| Compound | Space group | Case | Method | Remark | Result |
|---|---|---|---|---|---|
| SiO2 on the polar faces of 4H-SiC | - | Si dangling bond (backed by three O) (charge 0; spin moment 1 μB; 4.6 Å into the amorphous SiO2 from the interface at the Si face (0001) of 4H-SiC; nearest its centre are Si at 0.0 Å, O at 1.6 Å and O at 1.6 Å) in a stack | PBEsol on HSE06 geometries | atoms' shifts narrowly missed their lab check; one small model of the interface | defect-induced initial-state O 1s CLS of a single atom at 4.0 Å from the centre of the defect 0.00 eV |
| β-silicon nitride | P6$_{3}$/m | point defect $\mathrm{Ge_{N}}$, N sublattice position coordinated by 3 Si atoms, mean separation 1.74 Å, total spin magnetization 1 μB (charge state -2), 0 μB (charge state -3) | HISS + one-dimensional multiphonon theory with HSE06 coupling | it has rearranged away from the named sites; one charge is never the lowest (negative U); the repulsion is overstated; such values missed their lab check badly, and real capture can be far faster | direct non-radiative multiphonon capture cross-section for electrons at 300 K, defect initially in charge state -2 1.1e-20 cm² |
| twin boundary on the (110) plane of β-Ga$_{2}$O$_{3}$ | - | - | DFT-HSE06 | not checked against measurements; a lower structure may exist | work of separation of the interface 1.45 J/m² |
| substitutional Ru at a site 2.3 Å below the Pd(111) surface | - | - | rev-vdW-DF2 | magnetic, but relaxed without spin | vertical offset of Ru above the highest atoms of the clean substrate -2.27 Å; deviation of the ruthenium atom from the regular lattice position 0.00 Å; nearest-neighbor Ru–Pd distance 2.72 Å; Ru Bader charge 0.36 e; largest atomic displacement in the host lattice 0.05 Å |
| polar orthorhombic (Pca21) HfO$_{2}$ with Sr on 3.12% of the cation sites and compensating vacancies on 1.56% of the O sites | - | film orientation (111), biaxial strain +3%, one Hf$_{31}$SrO$_{63}$ SQS, switching path: uniform, via Pbcm, oxygen through the cation planes | r²SCAN+rVV10 | this method missed its lab check; real films switch at far lower fields | ideal coercive field from the steepest point of the switching energy profile, forward 19.3 MV/cm; intrinsic coercive field for backward switching, from the steepest slope of the energy path 17.5 MV/cm |
| 3C-silicon carbide | F$\bar{4}$3m | point defect $\mathrm{Ga_{C}}$, q = +2, S = 3/2, without phonon–carrier scattering, n$_{def}$ = 1×10²⁰ cm⁻³ | PBEsol (partly with r²SCAN force constants) + T-matrix and Boltzmann transport | the same calculation in r2SCAN missed its lab check on dopants that give free carriers; the defect's scattering is probably a little low; leaves out scattering by the defect's spin or reorientation; may not be converged in the phonon mesh; from a small supercell, whose images affect the defect strongly | relative decrease in lattice thermal conductivity κ$_{L}$ at 300 K 61 %; excess thermal resistivity at 300 K 3.2 m K/kW |
| the gas-phase dissociative ionization e⁻ + B(OH) → B⁺ + OH + 2 e⁻ | - | - | PBE0-D3(BJ)//ωB97X-D3(BJ) | not checked against measurements | E$_{th}$ (thermochemical, 0 K) 15.31 eV |
| gaseous EtNH2⁺ | - | doublet, cation of: ethylamine | ωB97X-D3(BJ) | - | shortest bond distance r(C–H) 1.090 Å; length of the longest C–H bond 1.109 Å; carbon–carbon distance 1.513 Å; distance between bonded carbon and nitrogen atoms 1.416 Å; distance between bonded nitrogen and hydrogen atoms 1.021 Å |
| gas-phase reaction Sc(iBu)3 → Sc(iBu)2 + iBu | - | - | a collision-limit estimate on CCSD(T)//PBE0-D3(BJ) | not checked against measurements | log10 of an upper bound on the high-pressure rate constant in s⁻¹ at 200 °C -14.2; log10 of an upper bound on the high-pressure rate constant in s⁻¹ at 300 °C -8.1; log10 of an upper bound on the high-pressure rate constant in s⁻¹ at 400 °C -3.9 |
| diamond cubic Si | Fd-3m | Sb on Si's site next to interstitial Si, charge 0, spin 1/2, about Cs symmetry, nucleus: Si with 4 Si at 2.33 to 2.36 Å, 5.25 Å from the atom with the most spin, mean of 2 alike | PBEsol on HSE06 geometries | the isotropic part lacks core polarization | ²⁹Si isotropic hyperfine coupling constant -20.8 MHz; axial component b of the ²⁹Si hyperfine tensor (A∥ = a + 2b) -1.24 MHz |
| amorphous In2O3 | - | In atom (with a share of the trapped electrons; neighbours O at 2.16, 2.19, 2.24, 2.28 and 2.36 Å; nearest metal In at 3.07 Å; 1.8 Å from the defect) at an O vacancy (charge 0; the missing O was bonded to 4 In; nearest metals In at 1.6 Å, In at 1.8 Å, In at 2.4 Å, In at 2.5 Å and In at 3.7 Å) | r²SCAN ΔSCF | not checked against measurements; a learned potential made the glass | ΔBE(In 3d) relative to the In mean in the defect-free film -0.27 eV |
| isolated system of one neutral fluorine atom and one neutral titanium atom | - | CM-frame energies, classical scattering off the repulsive wall of the lowest electronic state found | scalar-relativistic PBE0 | not checked against measurements | momentum-transfer cross section at 100 eV 2.15 Å²; momentum-transfer cross section at 300 eV 1.25 Å²; momentum-transfer cross section at 1000 eV 0.614 Å²; momentum-transfer cross section at 3000 eV 0.255 Å² |
| a-Al$_{2}$O$_{3}$ with a surface OH coverage of 7.2 per nm² | - | reaction [C6H6N]* + Mo(cht)(CO)3 → [C6H6N]Mo(cht)(CO)2* + CO (Mo(cht)(CO)3 = tricarbonyl(cycloheptatriene)molybdenum) at a full inhibitor layer of aniline (bound by aniline + OH* → C6H6N* + H2O; 4.5 per nm²), less one molecule per cell,, 1.11 nm² supercell, gas pressure 10 Pa | transition-state theory on rev-vdW-DF2//r²SCAN+rVV10 | not checked against measurements; a spectator ligand has slipped on or left its metal; from a constrained structure, not a true saddle; one patch of a glass that a learned potential made; the slab has a lower form; with estimated vibrations | log10 of the net turnover frequency in s⁻¹ at 150 °C, neglecting competing reactions -24.4; log10 of the net turnover frequency in s⁻¹ at 250 °C, neglecting competing reactions -20.2; log10 of the net turnover frequency in s⁻¹ at 350 °C, neglecting competing reactions -17.3 |
| a-InGaZnO (In:Ga:Zn = 1:3:2) | - | 13 O atoms (those within 4 Å of the defect) at an O vacancy (charge +2; the missing O was bonded to 1 In, 1 Ga and 1 Zn; nearest metals Zn at 2.4 Å, In at 2.5 Å, Ga at 2.8 Å, Zn at 3.1 Å and Zn at 3.3 Å) | DFT-r2SCAN | not checked against measurements; a learned potential made the glass; without the cell's charged background, about 0.2 eV higher per unit of positive charge | average O 1s XPS binding-energy shift (initial-state approximation, referenced to the same atoms without the defect) 0.04 eV |
| NH$_{3}$ adsorbed on a (0001) ruthenium surface already carrying 1.3 ethylcyclopentadienyl ligands per square nanometer | - | supercell area of 1.59 nm² | rev-vdW-DF2 | - | shortest N–Ru bond length between adsorbate and surface 2.20 Å; N–H bond length in the adsorbate 1.02 Å |
| quartz (silica) | P3$_{2}$21 | ($\mathrm{Ga_{Si}}$ + $\mathrm{H_{i}}$) complex, charge +1, spin 1/2, about C1 symmetry, nucleus: H with 1 O at 0.98 Å, part of the defect, 3.49 Å from the atom with the most spin | r²SCAN on HSE06 geometries | HSE06, which gave the structure, may spread the hole too far | ¹H Fermi contact coupling 0.11 MHz; ¹H anisotropic hyperfine constant b (A∥ = a + 2b) 1.05 MHz; N↑ − N↓ in the atom's Voronoi cell 0.000 electrons |